Formula & Method & Remark & Boron interstitial migration energy in the [1$\bar{1}$0] direction [eV] & Boron interstitial migration energy in the [11$\bar{3}$] direction [eV] \\
\hline
B diffusion along the Σ11 (332)[1-10] symmetric tilt grain boundary in bcc Mo & r2SCAN & this method missed its lab check & 2.19 & 0.93 \\